[r2SCAN+rVV10] Ca2Yb2Sb2Te (P212121): magnetic moment = 0.00 μB/atom
[r2SCAN+rVV10] K2Na3IO6 (C2/m): magnetic moment = 0.00 μB/atom
[r2SCAN+rVV10] SrAs (P63/mmc): magnetic moment = 0.00 μB/atom
[DFT-PBEsol] NaYO2 (sodium yttrium oxide) (R-3m): magnetic moment = 0.00 μB/atom
[r2SCAN+rVV10] IrIBr2 (C2/m): magnetic moment = 0.00 μB/atom
[DFT-PBEsol] MgPd2Sn2 (P-4m2): magnetic moment = 0.00 μB/atom
[DFT-r2SCAN] ScRh2Ge2 (I4/mmm): magnetic moment = 0.00 μB/atom
[r2SCAN+rVV10] LiH2AsO4 (lithium dihydrogen arsenate) (Fdd2): magnetic moment = 0.00 μB/atom